Calculated properties

[r2SCAN+U] FOV (Pmn21, orthorhombic): formation enthalpy = -2.84 eV per atom
[r2SCAN] AgO3Pt (Cc, monoclinic): formation enthalpy = -0.24 eV per atom
[r2SCAN+D4] I5NbZr (P-1, triclinic): formation enthalpy = -0.89 eV per atom
[r2SCAN] Cs3O3PS (P21/m, monoclinic): formation enthalpy = -2.07 eV per atom
[HSE06+D3] TiGeBr6 (R3): formation enthalpy = -1.00 eV per atom
[r2SCAN] Fe2S4Sn (I4, tetragonal): formation enthalpy = -0.47 eV per atom
[r2SCAN] AuSbTe (C2/c, monoclinic): formation enthalpy = -0.14 eV per atom
[r2SCAN+rVV10] Br6Li2NaSc (C2, monoclinic): formation enthalpy = -1.83 eV per atom